DFT results

Formula, Space group, Case, Functional, Remark, Specific surface energy [J/m2]
Y3Ni2Si2, Immm, "(100) surface, 6.0 Å film", hybrid DFT (HSE06), doubtful: it includes the strain energy of another functional's geometry, 1.54
potassium silver fluoride (KAgF5), "C2/m, monoclinic", "(100) slab, 12.7 Å thick layer", hybrid DFT (HSE06), doubtful: it includes the strain energy of another functional's geometry, 0.10
hcp ruthenium(10-11), -, 8.2 Å thick layer, DFT (LDA), doubtful: it includes the strain energy of another functional's geometry, 3.53
intermetallic Ta4Mo5(110), "I4/mmm, tetragonal", 13.6 Å thick layer, PET-MAD-S 1.6 (machine-learned potential), -, 2.76
intermetallic SrIn5(10-10), "P6/mmm, hexagonal", 17.9 Å thick layer, HSEsol, doubtful: it includes the strain energy of another functional's geometry, 0.78
Ta2WMo, P4/mmm, "(110) surface, 9.1 Å film", EAM (force field), -, 2.18
CaMgCu, Pbcm, "(100) surface, 11.4 Å film", MACE-MPA-0 (machine-learned potential), -, 0.55
Pb4Se3Te, P21/m, "(001) surface, 10.1 Å film", PET-OMat-S (machine-learned potential), -, 0.29
Zr2Ru3PdSi3, Amm2, "(010) surface, 5.4 Å film", PET-OMAD-S (machine-learned potential), -, 2.52
intermetallic WPd12(001), "Im-3, cubic", 7.3 Å thick layer, HSEsol, doubtful: it includes the strain energy of another functional's geometry, 1.86
intermetallic Ti3Zn2Ga(101), "P4/mmm, tetragonal", 8.1 Å thick layer, DFT (r2SCAN), -, 2.12
cubic cadmium selenide(110), "F-43m, cubic", 10.8 Å thick layer, PET-OMat-S (machine-learned potential), -, 0.27
Co2Hf3Si4, C2/m, "(110) surface, 10.7 Å film", DFT (PBEsol), -, 2.22
C40 chromium disilicide(0001), "P6222, hexagonal", 8.4 Å thick layer, DFT (PBEsol), -, 2.18
lanthanum antimonide (La2Sb), "P4/nmm, tetragonal", "(101) slab, 16.4 Å thick layer", r2SCAN+SOC, doubtful: it includes the strain energy of another functional's geometry, 0.98
intermetallic Pt3Cu(110), "P4/mmm, tetragonal", 7.7 Å thick layer, PET-OMAD-S (machine-learned potential), -, 2.09
KNaCdSnS4, I-4, "(100) surface, 10.5 Å film", hybrid DFT (HSE06), -, 0.32
As1 Hg1 P1(11-20), "R3m, rhombohedral", 5.2 Å thick layer, optB88-vdW, doubtful: it includes the strain energy of another functional's geometry, 0.54
C3 N1 Ti2 V2(11-20), "R-3m, rhombohedral", 5.9 Å thick layer, hybrid DFT (HSE06), doubtful: it includes the strain energy of another functional's geometry, 3.34
NbVO5, P4/nmm, "(100) surface, 6.8 Å film", DFT (PBEsol), -, 0.57
intermetallic La2In(001), "Pnma, orthorhombic", 9.8 Å thick layer, SevenNet-0 (machine-learned potential), -, 0.60
intermetallic CoCu2Al2(110), "I4mm, tetragonal", 6.3 Å thick layer, MACE-MPA-0 (machine-learned potential), -, 1.38
intermetallic TiCoAl(001), "Cmcm, orthorhombic", 6.0 Å thick layer, SevenNet-0 (machine-learned potential), -, 1.93
lanthanum nickel antimonide (LaNiSb), "P63/mmc, hexagonal", "(11-20) slab, 10.9 Å thick layer", WC, doubtful: it includes the strain energy of another functional's geometry, 1.34
lanthanum ruthenium cobalt boride (LaRuCoB2), "I-4m2, tetragonal", "(100) slab, 11.3 Å thick layer", hybrid DFT (HSE06), doubtful: it includes the strain energy of another functional's geometry, 2.34
intermetallic HfMnIr2(110), "Fm-3m, cubic", 6.7 Å thick layer, r2SCAN+rVV10, -, 2.54
Ta5W4Pt, P4/mmm, "(110) surface, 9.1 Å film", HSE12, doubtful: it includes the strain energy of another functional's geometry, 3.05
strontium palladium gold arsenide (SrPdAuAs2), "P4/nmm, tetragonal", "(100) slab, 6.7 Å thick layer", vdW-DF3-opt1, doubtful: it includes the strain energy of another functional's geometry, 0.92
intermetallic NiYb(010), "Pnma, orthorhombic", 9.7 Å thick layer, DFT (LDA), doubtful: it includes the strain energy of another functional's geometry, 1.37
Cs2 Pb2 S1 Te2(010), "C2/m, monoclinic", 10.5 Å thick layer, DFT (r2SCAN), -, 0.17
intermetallic HfIrCoAl(110), "F-43m, cubic", 8.7 Å thick layer, hybrid DFT (HSE06), doubtful: it includes the strain energy of another functional's geometry, 2.33
intermetallic LaIr2Al3(110), "Cmcm, orthorhombic", 12.3 Å thick layer, DFT (PBEsol), -, 1.74